Calculated properties

With harmonic transition-state theory on rev-vdW-DF2, we obtain for the reaction Ru(CH2CHCH)* → Ru* + CH2CHCH* on Ru(0001) (remark: this method missed its lab check on barriers) a log10 of the forward rate constant in s⁻¹ at 200 °C of 10.2, a log10 of the forward rate constant in s⁻¹ at 300 °C of 10.7, a log10 of the forward rate constant in s⁻¹ at 400 °C of 11.0 and a log10 of the backward rate constant in site⁻¹ s⁻¹ at 300 °C and unit coverages of 9.3.

With harmonic transition-state theory on RPBE//rev-vdW-DF2, we obtain for the decomposition of adsorbed CH3CHCH2 to adsorbed CH3CHCH and adsorbed H on the nitrogen-terminated (10-11) face of ε-TaN a log10 of the forward rate constant in s⁻¹ at 200 °C of 9.0, a log10 of the forward rate constant in s⁻¹ at 300 °C of 9.8, a log10 of the forward rate constant in s⁻¹ at 400 °C of 10.4, a log10 of the backward rate constant in site⁻¹ s⁻¹ at 300 °C and unit coverages of 5.9 and a log10 of the reactive sticking probability at 300 °C of -0.4.

With harmonic transition-state theory on optB88-vdW//rev-vdW-DF2, we obtain for the bond scission of adsorbed Al(CH3)F that gives Al(CH3)* and F* on molybdenum (110) (remark: the same calculation in rev-vdW-DF2 missed its lab check on barriers) a log10 of the forward rate constant in s⁻¹ at 200 °C of 8.2, a log10 of the forward rate constant in s⁻¹ at 300 °C of 9.0, a log10 of the forward rate constant in s⁻¹ at 400 °C of 9.6 and a log10 of the backward rate constant in site⁻¹ s⁻¹ at 300 °C and unit coverages of 10.3.

With harmonic transition-state theory on rev-vdW-DF2, we obtain for the elementary step SiH2OC(CH3)(CHC(CH3)(O))* → SiHOC(CH3)(CHC(CH3)(O))* + H* over the Ir(211) slab (remark: this method missed its lab check on barriers; a pose with a barely broken bond is lower; the saddle is mainly another motion than the bond's breaking) a log10 of the forward rate constant in s⁻¹ at 200 °C of 10.4, a log10 of the forward rate constant in s⁻¹ at 300 °C of 10.7 and a log10 of the forward rate constant in s⁻¹ at 400 °C of 11.0.

Calculations on the reaction Rh(MeCp)* → Rh(cyclo[C(CH2)CHCHCHCH])* + H* on Rh(111) with harmonic transition-state theory on r2SCAN+rVV10//rev-vdW-DF2 (remark: the same calculation in rev-vdW-DF2 missed its lab check on barriers; the slab's lower magnetic state isn't used) yield a log10 of the forward rate constant in s⁻¹ at 200 °C of 5.2, a log10 of the forward rate constant in s⁻¹ at 300 °C of 6.5, a log10 of the forward rate constant in s⁻¹ at 400 °C of 7.4 and a log10 of the backward rate constant in site⁻¹ s⁻¹ at 300 °C and unit coverages of 2.8.

With harmonic transition-state theory on rev-vdW-DF2, we obtain for the surface reaction MoO(NH)(ads) → MoO(ads) + NH(ads) on Mo/N-terminated β-Mo2N(001) (remark: this method missed its lab check on barriers) a log10 of the forward rate constant in s⁻¹ at 200 °C of -5.6, a log10 of the forward rate constant in s⁻¹ at 300 °C of -2.3, a log10 of the forward rate constant in s⁻¹ at 400 °C of -0.1 and a log10 of the backward rate constant in site⁻¹ s⁻¹ at 300 °C and unit coverages of 5.3.

Calculations on the reaction Al(N(CH3)2)3* → Al(N(CH3)2)2* + N(CH3)2* on Al-terminated γ-TiAl(110) with harmonic transition-state theory on rev-vdW-DF2 (remark: this method missed its lab check on barriers) yield a log10 of the forward rate constant in s⁻¹ at 200 °C of 6.1, a log10 of the forward rate constant in s⁻¹ at 300 °C of 7.2, a log10 of the forward rate constant in s⁻¹ at 400 °C of 8.0, a log10 of the backward rate constant in site⁻¹ s⁻¹ at 300 °C and unit coverages of 3.9 and a log10 of the reactive sticking probability at 300 °C of 0.0.

Calculations on the reaction Al(N(CH3)2)(acac)* → Al(N(CH3)2)* + acac* on Al-terminated θ-CuAl2(001) (acac: acetylacetonate) with harmonic transition-state theory on optB88-vdW//rev-vdW-DF2 (remark: the same calculation in rev-vdW-DF2 missed its lab check on barriers; DFT didn't follow the whole path) yield a log10 of the forward rate constant in s⁻¹ at 200 °C of 2.5, a log10 of the forward rate constant in s⁻¹ at 300 °C of 4.3 and a log10 of the forward rate constant in s⁻¹ at 400 °C of 5.5.

Calculations on the reaction AlCpCl2* → AlCpCl* + Cl* on Al-terminated RuAl(100) with harmonic transition-state theory on optB88-vdW//rev-vdW-DF2 (remark: the same calculation in rev-vdW-DF2 missed its lab check on barriers) yield a log10 of the forward rate constant in s⁻¹ at 200 °C of 8.2, a log10 of the forward rate constant in s⁻¹ at 300 °C of 9.0, a log10 of the forward rate constant in s⁻¹ at 400 °C of 9.5, a log10 of the backward rate constant in site⁻¹ s⁻¹ at 300 °C and unit coverages of 12.1 and a log10 of the reactive sticking probability at 300 °C of 0.0.

Calculations on the reaction Ti(CH3NCH2)(N(CH3)2)Cl2* → Ti(N(CH3)2)Cl2* + CH3NCH2* on Si-terminated C54-TiSi2(111) with harmonic transition-state theory on r2SCAN+rVV10//rev-vdW-DF2 (remark: the same calculation in rev-vdW-DF2 missed its lab check on barriers; only an estimate, as no saddle converged) yield a log10 of the forward rate constant in s⁻¹ at 200 °C of 4.3, a log10 of the forward rate constant in s⁻¹ at 300 °C of 6.0, a log10 of the forward rate constant in s⁻¹ at 400 °C of 7.1 and a log10 of the backward rate constant in site⁻¹ s⁻¹ at 300 °C and unit coverages of 0.8.